formula  symmetry  case  theory  remark  result
TiN  Fm-3m  Ni_Ti at the (111) CTB with a cation twin plane  PBEsol on r2SCAN geometries  not checked against measurements  segregation energy at the site closest to the fault plane (negative = bound) -0.123 eV; ΔE_seg at the r2SCAN-preferred site near the fault (not the lowest-energy site in the present method), negative if bound -0.006 eV
C  Fd-3m  Li in an interstitial site at the intrinsic (111) stacking fault, net charge +1 e  r2SCAN (VASP)  not checked against measurements  minimum segregation energy over the fault sites (E_seg < 0 when bound) -1.038 eV
NiAl  Pm-3m  V substituting for Al at the (112) antiphase boundary, 1/2[11-1] translation across the fault plane  r2SCAN  not checked against measurements; the guest's magnetic state differs between sites  segregation energy at the site closest to the fault plane (negative = bound) -0.361 eV
Hf  P63/mmc  Cu substituting for Hf at the I2 intrinsic stacking fault on (0001)  PBEsol on r2SCAN geometries  not checked against measurements  segregation energy at the site closest to the fault plane (negative = bound) -0.104 eV; minimum segregation energy among sites near the fault, negative if attractive -0.142 eV
H in place of one Ni atom 0.7 Å below the Ni-terminated δ-Ni2Si(100) surface  -  axes b < a < c, H sits at the side of the vacancy, whose formation is included  rev-vdW-DF2  this method missed its lab check on pure metals  energy of segregation from the corresponding site 3.8 Å deep to this site (negative if favorable) -1.13 eV
BP  F-43m  interstitial Na atom at a coherent twin interface on the (111) plane, ortho-twin, in the +1 charge state  r2SCAN (VASP)  not checked against measurements; uncertain by about 0.005 eV from the potential step across the fault  minimum segregation energy over sites in the planar fault, for the side of the polar fault on which the defect has the lower energy, negative if bound to the fault -1.002 eV
Zr  P63/mmc  Mo substituting for Zr at the I2 intrinsic stacking fault on (0001)  RPBE on r2SCAN geometries  not checked against measurements; a lower structure may be missing  segregation energy at the site closest to the fault plane (negative = bound) -0.066 eV; minimum segregation energy among sites near the fault, negative if attractive -0.140 eV
Ti  P63/mmc  Ni substituting for Ti at the I2 intrinsic stacking fault on (0001)  r2SCAN  not checked against measurements; this method probably overstates the magnetism  segregation energy at the site closest to the fault plane (negative = bound) -0.094 eV; minimum segregation energy among sites near the fault, negative if attractive -0.185 eV
AlSb  F-43m  substitutional O on the Sb site at the (111) intrinsic stacking fault, net charge +1 e  r2SCAN (VASP)  not checked against measurements; uncertain by about 0.005 eV from the potential step across the fault  dopant segregation energy at the site closest to the fault plane, taken from the side of the polar fault with the lower dopant energy, negative values meaning segregation is favored -0.029 eV; minimum segregation energy over sites near the planar fault, for the side of the polar fault on which the defect has the lower energy, negative if bound to the fault -0.038 eV
GaP  F-43m  O on P's site at the coherent twin boundary on (111), a rotation twin, charge +1  HSE06 on r2SCAN geometries (VASP)  not checked against measurements; uncertain by about 0.005 eV from the potential step across the fault  dopant segregation energy at the site closest to the fault plane, taken from the side of the polar fault with the lower dopant energy, negative values meaning segregation is favored -0.041 eV
H in place of one Si atom in the top plane of the Si-terminated IrSi(011) surface  -  axes b < a < c, H sits at the side of the vacancy, whose formation is included  BEEF-vdW on rescaled rev-vdW-DF2 geometries  the same calculation in rev-vdW-DF2 missed its lab check on pure metals; reference state: a whole plane shifted sideways, so it may depend on the slab's size  energy of segregation from the corresponding site 4.5 Å deep to this site (negative if favorable) -1.14 eV
substitutional Sc at the Ni site 1.7 Å below the Ni/Si-terminated NiSi(111) surface  -  b < a < c setting, Sc relaxes off-site  BEEF-vdW on rescaled rev-vdW-DF2 geometries  the same calculation in rev-vdW-DF2 missed its lab check on pure metals; a host atom moved far off its site; metastable, as a structure with a displaced host atom lies lower; reference state: metastable, as a structure with a displaced host atom lies lower  energy of segregation from the corresponding site 4.0 Å deep to this site (negative if favorable) -1.29 eV
SiC  P63mc  interstitial lithium at a (0001) stacking fault, (4,1) in Zhdanov notation,, 4H polytype, Zhdanov notation read towards the Si face, charge state +1  HSE06 on r2SCAN geometries (VASP)  not checked against measurements; uncertain by about 0.005 eV from the potential step across the fault  E_seg to the most favorable site near the polar fault's center, referenced to the side where the guest is lower in energy (negative = binding) 0.009 eV
CdSe  P63mc  Te substituting for Se at the I2 intrinsic stacking fault on (0001), net charge 0 e  PBEsol on rescaled r2SCAN geometries (VASP)  not checked against measurements  segregation energy at the site closest to the fault plane (negative = bound) -0.007 eV
TiSi2  Fddd  Ge on Ti's site at the stacking fault on (001), with a shift of 1/4[110], axes b < a < c  PBEsol on r2SCAN geometries  not checked against measurements  ΔE_seg at the r2SCAN-preferred site near the fault (not the lowest-energy site in the present method), negative if bound -0.260 eV